1. Mo substituting for Ir at the Σ3 (112)[1-10] symmetric tilt grain boundary in CsCl-type IrAl, one solute atom per 0.88 nm²: DFT (PBEsol) (remark: not checked against measurements) minimum segregation energy over all sites, relative to a substitutional site in bulk IrAl (negative if bound) 0.13 eV